Simulation summary

Compound & Space group & System & Functional & Remark & N(E) within ~0.2 eV of E_F [states/eV per atom] \\
\hline
Ba2Sr2Zn & I4/mmm & (101) slab, 12.1 Å thick film & SOGGA & - & 1.526 \\
beta′-AgCd & - & (110) slab, 14.1 Å thick film & r2SCAN meta-GGA & doubtful & 0.287 \\
La2RhAs2 & P6_3/mmc & (10-10) slab, 11.0 Å thick film & r2SCAN meta-GGA & - & 0.567 \\
Pd8SnAs2 & P-1 & (100) slab, 13.4 Å thick film & HSE06 hybrid DFT & - & 0.316 \\